[r2SCAN shifted to the HSE06 gap] LaBiSnO6 [P-31c, trigonal]: direct absorption onset at α = 1 μm⁻¹ = 3.89 eV, computed absorption onset relative to the band gap = 0.28 eV, direct absorption onset at α = 10 μm⁻¹ = 4.28 eV, α at 589 nm (direct transitions only) = 0.00 per μm, ideal solar cell efficiency for a 0.5 μm thick absorber with direct absorption only = 0.2 %
[r2SCAN shifted to the HSE06 gap] MgHgZnF6 [P-31c, trigonal]: direct absorption onset at α = 1 μm⁻¹ = 5.31 eV, computed absorption onset relative to the band gap = 0.84 eV, direct absorption onset at α = 10 μm⁻¹ = 6.02 eV, α at 589 nm (direct transitions only) = 0.00 per μm, ideal solar cell efficiency for a 0.5 μm thick absorber with direct absorption only = 0.0 %
[r2SCAN shifted to the HSE06 gap] Na4CuO3 [Cc, monoclinic]: direct absorption onset at α = 1 μm⁻¹ = 2.87 eV, computed absorption onset relative to the band gap = 0.07 eV, direct absorption onset at α = 10 μm⁻¹ = 4.00 eV, α at 589 nm (direct transitions only) = 0.00 per μm, ideal solar cell efficiency for a 0.5 μm thick absorber with direct absorption only = 5.5 %
[r2SCAN+rVV10 shifted to the HSE06 gap] C6H16Br4Cu2N2 [P21/c, monoclinic]: direct absorption onset at α = 1 μm⁻¹ = 4.07 eV, computed absorption onset relative to the band gap = 0.06 eV, direct absorption onset at α = 10 μm⁻¹ = 4.48 eV, α at 589 nm (direct transitions only) = 0.00 per μm, ideal solar cell efficiency for a 0.5 μm thick absorber with direct absorption only = 0.0 %
[r2SCAN+rVV10 shifted to the HSE06 gap] K3PbIn3Br8 [R-3m]: direct absorption onset at α = 1 μm⁻¹ = 3.69 eV, computed absorption onset relative to the band gap = 0.36 eV, direct absorption onset at α = 10 μm⁻¹ = 4.15 eV, α at 589 nm (direct transitions only) = 0.00 per μm, ideal solar cell efficiency for a 0.5 μm thick absorber with direct absorption only = 0.8 %
[r2SCAN shifted to the HSE06 gap] Nb-1212 (Sr2GdCu2NbO8) [I4/mcm, tetragonal]: direct absorption onset at α = 1 μm⁻¹ = 3.23 eV, computed absorption onset relative to the band gap = 0.64 eV, direct absorption onset at α = 10 μm⁻¹ = 3.32 eV, α at 589 nm (direct transitions only) = 0.00 per μm, ideal solar cell efficiency for a 0.5 μm thick absorber with direct absorption only = 2.0 %
[r2SCAN shifted to the HSE06 gap] Li2HgSiO4 [I-42m, tetragonal]: direct absorption onset at α = 1 μm⁻¹ = 3.80 eV, computed absorption onset relative to the band gap = 1.06 eV, direct absorption onset at α = 10 μm⁻¹ = 4.33 eV, α at 589 nm (direct transitions only) = 0.00 per μm, ideal solar cell efficiency for a 0.5 μm thick absorber with direct absorption only = 0.2 %
[r2SCAN shifted to the HSE06 gap] ordered LiI0.25Cl0.75 [Pmn21, orthorhombic]: direct absorption onset at α = 1 μm⁻¹ = 6.22 eV, computed absorption onset relative to the band gap = 0.13 eV, direct absorption onset at α = 10 μm⁻¹ = 6.87 eV, α at 589 nm (direct transitions only) = 0.00 per μm, ideal solar cell efficiency for a 0.5 μm thick absorber with direct absorption only = 0.0 %
[r2SCAN+rVV10 shifted to the HSE06 gap] PmSeCl [P21/m, monoclinic] (remark: 4f levels left out): direct absorption onset at α = 1 μm⁻¹ = 3.18 eV, computed absorption onset relative to the band gap = 0.19 eV, direct absorption onset at α = 10 μm⁻¹ = 3.57 eV, α at 589 nm (direct transitions only) = 0.00 per μm, ideal solar cell efficiency for a 0.5 μm thick absorber with direct absorption only = 2.7 %
[r2SCAN+U shifted to the HSE06 gap] SrPb2CrF8 [P-1, triclinic]: direct absorption onset at α = 1 μm⁻¹ = 4.28 eV, computed absorption onset relative to the band gap = 0.49 eV, direct absorption onset at α = 10 μm⁻¹ = 6.53 eV, α at 589 nm (direct transitions only) = 0.00 per μm, ideal solar cell efficiency for a 0.5 μm thick absorber with direct absorption only = 0.0 %
[r2SCAN+rVV10 shifted to the HSE06 gap] C14H32N6 [P-1, triclinic]: direct absorption onset at α = 1 μm⁻¹ = 5.40 eV, computed absorption onset relative to the band gap = 0.20 eV, direct absorption onset at α = 10 μm⁻¹ = 5.53 eV, α at 589 nm (direct transitions only) = 0.00 per μm, ideal solar cell efficiency for a 0.5 μm thick absorber with direct absorption only = 0.0 %
[r2SCAN shifted to the HSE06 gap] Sr2Sc2(B2O5)(BO3)2 [P-1]: direct absorption onset at α = 1 μm⁻¹ = 6.65 eV, computed absorption onset relative to the band gap = 0.18 eV, direct absorption onset at α = 10 μm⁻¹ = 6.95 eV, α at 589 nm (direct transitions only) = 0.00 per μm, ideal solar cell efficiency for a 0.5 μm thick absorber with direct absorption only = 0.0 %
[r2SCAN+rVV10 shifted to the HSE06 gap] C10H8Cl2N2S2Sn [C2/c, monoclinic]: direct absorption onset at α = 1 μm⁻¹ = 3.61 eV, computed absorption onset relative to the band gap = 0.15 eV, direct absorption onset at α = 10 μm⁻¹ = 3.94 eV, α at 589 nm (direct transitions only) = 0.00 per μm, ideal solar cell efficiency for a 0.5 μm thick absorber with direct absorption only = 0.9 %
[r2SCAN+rVV10 shifted to the HSE06 gap] RbNaInCl3 [P21/m]: direct absorption onset at α = 1 μm⁻¹ = 4.27 eV, computed absorption onset relative to the band gap = 0.21 eV, direct absorption onset at α = 10 μm⁻¹ = 4.41 eV, α at 589 nm (direct transitions only) = 0.00 per μm, ideal solar cell efficiency for a 0.5 μm thick absorber with direct absorption only = 0.0 %
[r2SCAN shifted to the HSE06 gap] LiIO3 [P63]: direct absorption onset at α = 1 μm⁻¹ = 5.33 eV, computed absorption onset relative to the band gap = 0.08 eV, direct absorption onset at α = 10 μm⁻¹ = 5.47 eV, α at 589 nm (direct transitions only) = 0.00 per μm, ideal solar cell efficiency for a 0.5 μm thick absorber with direct absorption only = 0.0 %
[r2SCAN+rVV10 shifted to the HSE06 gap] C12H10CdN2O4 [I4122, tetragonal]: direct absorption onset at α = 1 μm⁻¹ = 4.27 eV, computed absorption onset relative to the band gap = 0.25 eV, direct absorption onset at α = 10 μm⁻¹ = 5.04 eV, α at 589 nm (direct transitions only) = 0.00 per μm, ideal solar cell efficiency for a 0.5 μm thick absorber with direct absorption only = 0.0 %